With DFT-PBEsol, we obtain for TiVCN (P4/mmm) (+1% uniaxial strain along [001]) a N(E) within ~0.2 eV of EF of 0.534 states/eV per atom, an average vF of 4.872 10⁵ m/s and a uniaxial normal stress (compression negative) of 6.533 GPa.